Calculations on ordered ZnS0.6Se0.2Te0.2 [Imm2] (-1.5% equibiaxial strain in (001), other strain components zero) with DFT-r2SCAN yield a calculated direct band gap of 1.753 eV.
With B3PW91, we obtain for Ge4SSe2Te [Pm] (-1.5% uniaxial strain along [010]) a calculated direct band gap of 1.688 eV.
With DFT (LDA), we obtain for Cu2O [Pn-3m] ((110)-plane biaxial strain: +2.4%) a calculated direct band gap of 0.567 eV. When unstrained Cu2O (cuprite, Pn-3m) is measured, the band gap is 2.1 eV.
With HSE06@PBE, we obtain for LiBiI4 [Imma] (+1% biaxial strain in the (001) plane) a calculated direct band gap of 2.616 eV.